Simulation summary

When Zn3Ag2O4 (P3m1, No. 156) is calculated with r²SCAN, the E_form is -1.04 eV atom⁻¹.
When AlHg3CuO5 (P-3m1, No. 164) is calculated with r2SCAN+rVV10, the volume per atom is 13.8 Å³/atom.